We ran r2SCAN on an O atom (bonded to 1 In and 3 Zn; 2.61 Å from the defect) at an O vacancy holding one H (charge -1; as H on metal; the missing O was bonded to 3 In; nearest metals In at 1.9 Å, In at 2.0 Å, In at 2.2 Å, Zn at 3.0 Å and In at 3.1 Å) in InGaZnO4 with an amorphous structure (remark: not checked against measurements; a learned potential made the glass; it may ionize in a larger cell; metals trap two of the electrons, and in HSE06 such forms are almost never as stable as charge +1; without the cell's charged background, about 0.2 eV higher per unit of positive charge; with the core hole its sign may differ) and found that its O 1s XPS binding energy shift (initial-state approximation) referenced to the mean of all O sites in the defect-free film is 0.12 eV and its ΔE_B(O 1s, initial state) with respect to the same site in the defect-free cell is -0.07 eV.

We ran r2SCAN on an O atom (bonded to 3 In and 1 Ga; 3.20 Å from the defect) at interstitial H (charge -1; as a hydroxyl; nearest metals In at 2.7 Å, In at 2.7 Å, Ga at 2.9 Å, In at 3.0 Å and In at 3.0 Å) in amorphous In-Ga oxide (In:Ga = 1:1) (remark: not checked against measurements; a learned potential made the glass; metals trap two of the electrons, and in HSE06 such forms are almost never as stable as charge +1; without the cell's charged background, about 0.2 eV higher per unit of positive charge; with the core hole its sign may differ) and found that its O 1s XPS binding energy shift (initial-state approximation) referenced to the mean of all O sites in the defect-free film is -0.42 eV and its ΔE_B(O 1s, initial state) with respect to the same site in the defect-free cell is -0.53 eV.

We ran r2SCAN on an O atom (bonded to 4 In; 3.74 Å from the defect) at interstitial H (charge -1; as H on metal; nearest metals In at 1.9 Å, In at 2.0 Å, Ga at 2.8 Å, In at 3.0 Å and In at 3.1 Å) in amorphous In-Ga-Zn oxide (In:Ga:Zn = 4:1:1) (remark: not checked against measurements; a learned potential made the glass; usually not the lowest form at this charge; without the cell's charged background, about 0.2 eV higher per unit of positive charge; with the core hole its sign may differ) and found that its O 1s XPS binding energy shift (initial-state approximation) referenced to the mean of all O sites in the defect-free film is -0.17 eV and its ΔE_B(O 1s, initial state) with respect to the same site in the defect-free cell is -0.08 eV.

When an O atom (bonded to 4 In; 2.58 Å from the defect) at an O vacancy (charge +2; the missing O was bonded to 3 In; nearest metals In at 2.2 Å, In at 2.4 Å, In at 2.6 Å, In at 3.2 Å and Zn at 3.3 Å) in amorphous indium zinc oxide with an atomic In:Zn ratio of 2:1 is calculated with r2SCAN (remark: not checked against measurements; a learned potential made the glass; without the cell's charged background, about 0.2 eV higher per unit of positive charge; with the core hole its sign may differ), the O 1s XPS binding energy shift (initial-state approximation) referenced to the mean of all O sites in the defect-free film is 0.12 eV and the ΔE_B(O 1s, initial state) with respect to the same site in the defect-free cell is 0.40 eV.

When an O atom (bonded to 1 In, 1 Ga and 2 Zn; 3.07 Å from the defect) at an O vacancy (charge 0; the missing O was bonded to 1 In and 2 Ga; nearest metals Ga at 1.5 Å, Ga at 1.6 Å, In at 2.3 Å, Zn at 3.1 Å and Ga at 3.4 Å) in a-In–Ga–Zn–O with cation ratio In:Ga:Zn = 1:1:2 is calculated with r2SCAN (remark: not checked against measurements; a learned potential made the glass; with the core hole its sign may differ), the O 1s XPS binding energy shift (initial-state approximation) referenced to the mean of all O sites in the defect-free film is 0.07 eV and the ΔE_B(O 1s, initial state) with respect to the same site in the defect-free cell is -0.17 eV.

When an O atom (bonded to 4 Zn; 2.94 Å from the defect) at interstitial H (charge -1; as a hydroxyl; nearest metals Ga at 2.4 Å, Zn at 2.5 Å, Zn at 2.6 Å, Ga at 2.8 Å and Ga at 3.0 Å) in amorphous In-Ga-Zn oxide (In:Ga:Zn = 1:1:4) is calculated with r2SCAN (remark: not checked against measurements; a learned potential made the glass; it may ionize in a larger cell; metals trap two of the electrons, and in HSE06 such forms are almost never as stable as charge +1; without the cell's charged background, about 0.2 eV higher per unit of positive charge; with the core hole its sign may differ), the O 1s XPS binding energy shift (initial-state approximation) referenced to the mean of all O sites in the defect-free film is -0.28 eV and the ΔE_B(O 1s, initial state) with respect to the same site in the defect-free cell is -0.12 eV.

We ran r2SCAN on an O atom (neighbours Ga at 1.84 Å (which has 4 O), In at 2.10 Å (4 O), In at 2.20 Å (5 O); 2.59 Å from the defect) at an O vacancy holding one H (charge -1; as H on metal; the missing O was bonded to 2 In and 2 Zn; nearest metals Zn at 1.5 Å, Zn at 2.1 Å, In at 2.5 Å, In at 2.5 Å and In at 2.9 Å) in a-In–Ga–Zn–O with cation ratio In:Ga:Zn = 2:1:1 (remark: not checked against measurements; a learned potential made the glass; it may ionize in a larger cell; metals trap two of the electrons, and in HSE06 such forms are almost never as stable as charge +1; includes a lasting rearrangement of the glass; without the cell's charged background, about 0.2 eV higher per unit of positive charge; with the core hole its sign may differ) and found that its O 1s XPS binding energy shift (initial-state approximation) referenced to the mean of all O sites in the defect-free film is 0.48 eV and its ΔE_B(O 1s, initial state) with respect to the same site in the defect-free cell is 0.48 eV.

When an O atom (bonded to 2 In and 1 Zn; 3.86 Å from the defect) at interstitial H (charge -1; as a hydroxyl; nearest metals Zn at 2.4 Å, Zn at 2.4 Å, In at 2.5 Å, In at 2.6 Å and Zn at 3.4 Å) in amorphous indium zinc oxide with an atomic In:Zn ratio of 1:3 is calculated with r2SCAN (remark: not checked against measurements; a learned potential made the glass; it may ionize in a larger cell; metals trap two of the electrons, and in HSE06 such forms are almost never as stable as charge +1; without the cell's charged background, about 0.2 eV higher per unit of positive charge; with the core hole its sign may differ), the O 1s XPS binding energy shift (initial-state approximation) referenced to the mean of all O sites in the defect-free film is -0.07 eV and the ΔE_B(O 1s, initial state) with respect to the same site in the defect-free cell is 0.23 eV.